Crystal	Symmetry	System	Theory	Lowest zone-center optical phonon frequency (negative if imaginary) [cm-1]
NaRhCl6	R-3	-	r2SCAN	80.24
GaAl4PSb4	R3m	+2% biaxial strain in the (0001) plane	PBEsol	36.37
trigonal SnMo2S2Se4	No. 156	-	r2SCAN+rVV10	-52.54
1T-titanium ditelluride	-	+0.5% uniaxial strain along [1-100]	r2SCAN+D3(BJ)	103.8
orthorhombic SnRhIrMn	No. 47	on the lattice of MnCoIrSn	PBEsol	128.0
AgIn2PSe2	I-4m2	+0.5% biaxial strain in the (001) plane	r2SCAN	30.30
trigonal germanium disulfide (GeS2)	No. 152	-	r2SCAN	57.12
orthorhombic molybdenum trisulfide (MoS3)	No. 74	-1% biaxial strain in the (001) plane	HSE06	-303.2
rhombohedral Zr3S2Se4	No. 146	+1% uniaxial strain along [0001]	r2SCAN+D3(BJ)	65.06
stannite ZnCu2SiTe4	No. 121	-	PET-OMAD-S (machine-learned potential)	50.63
monoclinic ZrLaBa2O6	No. 12	at 4 GPa	PET-MAD-S 1.6 (machine-learned potential)	71.06
rhombohedral Ba4N2HI	No. 166	-	PBEsol	21.48